Computed values

Ra2CoMoO6 (Fm-3m)
functional: r2SCAN+U
nearest neighbours (Mo–O): 1.94 Å
nearest neighbours (Co–O): 2.18 Å
nearest neighbours (Ra–O): 2.91 Å

La$_{6}$Ge$_{2}$PSe$_{3}$ (C2/m, No. 12)
functional: r2SCAN+rVV10
mean interband ε2 from 800 to 2500 nm: 6.4

Sc-In-Bi compound Sc$_{5}$In$_{2}$Bi (I4/mcm, No. 140)
functional: r²SCAN
nearest neighbours (Sc–In): 2.91 Å
nearest neighbours (Sc–Bi): 3.04 Å

Y-Cu-Sn compound Y$_{2}$CuSn (Amm2, No. 38)
functional: r²SCAN
states at the Fermi level: 0.52 per eV per atom

rubidium thallium calcium fluoride (RbTlCa$_{2}$F$_{6}$) (Fm$\bar{3}$m, No. 225)
functional: HSE06
calculated band gap: 6.69 eV

Ca-Pd-Al compound Ca$_{16}$PdAl$_{12}$ (Cm, No. 8)
functional: r²SCAN
electrons per atom (filled shells, Pd 4d): 9.6
band centre from the Fermi level (filled shells, Pd 4d): -3.10 eV
electrons per atom (filled shells, Al 3p): 2.9
band centre from the Fermi level (filled shells, Al 3p): -2.05 eV

La6N5 (C2/m)
functional: r²SCAN
magnetisation: 0.058 T
spin polarisation at Fermi level: -2 %

Nb-Ir-Ga compound Nb$_{4}$Ir$_{5}$Ga (Pmmm, No. 47)
functional: r²SCAN
energy of formation: -0.55 eV per atom

CaMo2O(PO4)2 (Pnma)
functional: r2SCAN+U
mean electron mass: 2.30 electron masses

Hf$_{5}$O$_{2}$N$_{5}$ (C2/m, No. 12)
functional: r²SCAN
resistivity times mean free path along worst axis: 149 ×10⁻¹⁶ Ω m²

potassium bismuth copper bromide (KBiCuBr$_{6}$) (C2, No. 5)
functional: r2SCAN+U+rVV10
nearest neighbours (Cu–Br): 2.45 Å
nearest neighbours (Bi–Br): 2.77 Å
nearest neighbours (K–Br): 3.23 Å

rubidium barium nickel fluoride (RbBa$_{2}$Ni$_{2}$F$_{11}$) (I4/mmm, No. 139)
functional: r2SCAN+U
net moment: 0.00 μB per atom

RuAcAsH (P4/nmm, No. 129)
functional: r²SCAN
band centre from the Fermi level (filled shells, As 4s): -11.93 eV
electrons per atom (filled shells, As 4p): 3.4
band centre from the Fermi level (filled shells, As 4p): -4.33 eV
electrons per atom (filled shells, H 1s): 1.1
band centre from the Fermi level (filled shells, H 1s): -4.39 eV

La3Pd4Zn2 (C2/m)
functional: r²SCAN
plasma frequency: 3.04 eV
rms Fermi velocity: 3.66 ×10⁵ m/s
resistivity times mean free path: 20.9 ×10⁻¹⁶ Ω m²
lowest plasma frequency: 2.62 eV
highest plasma frequency: 3.53 eV
resistivity times mean free path along best axis: 16.9 ×10⁻¹⁶ Ω m²

Y$_{6}$C$_{2}$NS$_{3}$ (C2/m, No. 12)
functional: r²SCAN
permittivity at 633 nm (ε1): 7.3
permittivity at 633 nm (ε2): 4.9

barium rhodium neptunium sulfide (Ba$_{2}$RhNpS$_{6}$) (C2/m, No. 12)
functional: r2SCAN shifted to the HSE06 gap
refractive index at 589 nm (along a): 3.04
refractive index at 589 nm (along b): 3.05
refractive index at 589 nm (perpendicular to the ab plane): 3.55

lanthanum zinc titanium oxide (La$_{2}$ZnTi$_{2}$O$_{8}$) (P$\bar{4}$m2, No. 115)
functional: r²SCAN
electron density of states mass: 2.6 m_e
effective density of conduction states at 300 K: 1e+20 per cm³
distance to the next conduction band: 0.00 eV
hole mass: 2.3 m_e
hole density of states mass: 4.8 m_e
effective density of valence states at 300 K: 2.6e+20 per cm³

iron cobalt phosphide (Fe$_{2}$CoP) (I$\bar{4}$, No. 82)
functional: HSE06
calculated band gap: 0.00 eV

Ca-Mg-Sn compound CaMg$_{5}$Sn$_{6}$ (Immm, No. 71)
functional: r²SCAN
wavelength (dip in reflectance): 450 nm
reflectance (dip in reflectance): 66 %

magnesium manganese gallium oxide (MgMnGaO$_{4}$) (P4$_{1}$22, No. 91)
functional: r2SCAN+U shifted to the HSE06 gap
refractive index at 589 nm (across c): 2.04
refractive index at 589 nm (along c): 1.86

K2Co(NO2)2Cl2 (P-1)
functional: r2SCAN+U
hole mass (at 18° from [11−1]): 2.8 m_e
hole mass (at 16° from [1−11]): 7.2 m_e

Ga3AsTe3 (Pmn21)
functional: r2SCAN+rVV10
calculated least direct gap slope with log volume: -3.54 eV
hydrostatic bulk modulus: 40.4 GPa

Fe-Pt-Ga compound FePt$_{14}$Ga (Amm2, No. 38)
functional: r²SCAN
energy of formation: -0.14 eV per atom

SrAs$_{2}$O$_{4}$ (C2, No. 5)
functional: r2SCAN+rVV10
field gradient Vzz (Sr): 5.45 ×10²¹ V/m²
field gradient's asymmetry (Sr): 0.22
quadrupole coupling size (Sr): 40.2 MHz
highest NQR line (Sr): 6.67 MHz